According to r²SCAN+rVV10, cesium indium iodide (CsInI4) in P2_1/c has a hole mass (along c) of 0.48 m_e and a hole mass (along b) of 9.9 m_e.